Calculated properties

## tetragonal As1 Ga2 In1 P2 (space group I$\bar{4}$m2)
PET-MAD-S 1.6 (machine-learned potential) results
volume: 22.9 Å³/atom

## orthorhombic WMoRu$_{3}$Ir$_{3}$ intermetallic (space group Amm2)
TM results
volume: 14.1 Å³/atom